Calculated properties

tetragonal La3ZnIn2 (P4/mmm) was studied in MS-B86bl (remark: doubtful: it includes the strain energy of another functional's geometry), where its E_f equals -0.5 eV per atom.
A sheet of PtTa2S6 (C2/m) (1 layer) was studied in SCAN+rVV10 (remark: doubtful: it includes the strain energy of another functional's geometry), where its E_f equals -1.0 eV per atom.
Within r²SCAN, rhombohedral Hg2Zn3SeTe4 (R3m) is found to have an E_f of -0.4 eV per atom.
orthorhombic CaIn2SnBi2 (Pmc2_1) was studied in PBEsol, where its E_f equals -0.2 eV per atom.
Within LDA, tetragonal VMoPt12Pd2 (I4/mmm) (remark: doubtful: it includes the strain energy of another functional's geometry) is found to have an E_f of -0.2 eV per atom.
Within r²SCAN, orthorhombic ordered Ta0.75Nb0.25P (Imm2) is found to have an E_f of -1.0 eV per atom.
monoclinic SrS6 (C2/c) was studied in MACE-MPA-0 (machine-learned potential), where its E_f equals -0.5 eV per atom.
hexagonal LuPdAl (P-62m) was studied in r²SCAN, where its E_f equals -0.9 eV per atom.
Within r2SCAN+D3(BJ), monoclinic TaSnS4 (C2/m) (remark: doubtful: it includes the strain energy of another functional's geometry) is found to have an E_f of -0.8 eV per atom.
tetragonal BaPd2SnSb (P4/nmm) was studied in PBEsol, where its E_f equals -0.8 eV per atom.
A sheet of monoclinic ordered Hf0.5Ti0.5S2 (C2/m) (1L nanosheet) was studied in LDA (remark: doubtful: it includes the strain energy of another functional's geometry), where its E_f equals -1.5 eV per atom.
monoclinic Cd4OSe2S (Pc) was studied in HSE06, where its E_f equals -0.8 eV per atom.
tetragonal AgAuInBSe4 (I-4) was studied in PET-OMat-S (machine-learned potential), where its E_f equals -0.2 eV per atom.
Within r2SCAN-L, orthorhombic PtPd2Cu (Cmcm) (remark: doubtful: it includes the strain energy of another functional's geometry) is found to have an E_f of -0.1 eV per atom.
Within r²SCAN, rhombohedral PtAu8Ag6 (R-3) is found to have an E_f of 0.0 eV per atom.
rhombohedral Ga3Al4N7 (R-3m) was studied in PBEsol, where its E_f equals -0.8 eV per atom.
Within LDA, a sheet of monoclinic TiSn3S3Se5 (Pm) (1L nanosheet) (remark: doubtful: it includes the strain energy of another functional's geometry) is found to have an E_f of -0.5 eV per atom.
monoclinic Y8IrZn2 (C2/m) was studied in vdW-DF3-opt1 (remark: doubtful: it includes the strain energy of another functional's geometry), where its E_f equals -0.3 eV per atom.
Al3N2P (Cmc21) was studied in TM, where its E_f equals -1.0 eV per atom.
Within PBEsol, hexagonal TiVC2 (P6_3/mmc) is found to have an E_f of -0.7 eV per atom.
Within r²SCAN, Sc8As2Se5S (Immm) is found to have an E_f of -1.8 eV per atom.
Hf2TiSnTe8 (P2/m) was studied in SOGGA (remark: doubtful: it includes the strain energy of another functional's geometry), where its E_f equals -0.6 eV per atom.
orthorhombic ordered Sn0.5Si0.5O2 (C222_1) was studied in AM05, where its E_f equals -2.1 eV per atom.
monoclinic Hf3ZrPd4Ge4 (Pm) was studied in r²SCAN, where its E_f equals -0.9 eV per atom.